Calculated properties

At the GLLB-SC level, Ba2BiTaO6 [C2/m, no. 12] (-4.5% axial strain in the [010] direction) shows a conduction-band effective mass of 0.58 m_0.
At the TASK level, Kr [P6_3/mmc, no. 194] (P = 0.5 GPa) shows a conduction-band effective mass of 0.49 m_0. When Kr (solid, Fm-3m) at ambient pressure is measured, the electron mass is 0.5 m_e (from Wannier series of methyl iodide impurity, impurity absorption spectra).
According to DFT (LDA), AsS [C2/c, no. 15] (P = 1.5 GPa) (remark: doubtful) has a conduction-band effective mass of 0.40 m_0.
According to mBEEF, CH7F5N6O2S [P-1, no. 2] (P = 3 GPa) has a conduction-band effective mass of 6.55 m_0.
At the revTPSS level, MgPbMo2O8 [I-4, no. 82] shows a conduction-band effective mass of 1.38 m_0.
At the DFT-PBEsol level, Gd2CN2O2 [P-3m1, no. 164] (+1.5% biaxial strain parallel to (0001)) (remark: doubtful) shows a conduction-band effective mass of 6.46 m_0.
At the optB88-vdW level, anatase TiO2 [I4_1/amd, no. 141] (+2.25% [001]/[100] shear strain) shows a conduction-band effective mass of 0.59 m_0. In the lab, unstrained TiO2 (anatase, I41/amd) shows an electron mass of 1 m_e (smallest effective mass, slightly oxygen-deficient).
According to SOGGA11, ordered Mo0.75W0.25O3 [Cm, no. 8] (remark: doubtful) has a conduction-band effective mass of 0.94 m_0.
At the DFT-PBEsol level, BaSrSeTe [R3m, no. 160] shows a conduction-band effective mass of 0.37 m_0.
At the DFT-PBEsol level, BaCaAsH [P6_3mc, no. 186] shows a conduction-band effective mass of 1.51 m_0.
According to r2SCAN+rVV10, KMgBiI6 [P312, no. 149] (+0.5% biaxial strain parallel to (0001)) has a conduction-band effective mass of 0.89 m_0.
According to DFT-PBEsol, Ca2ScAgS4 [P2/m, no. 10] (+1.2% axial strain in the [100] direction) (remark: doubtful) has a conduction-band effective mass of 0.54 m_0.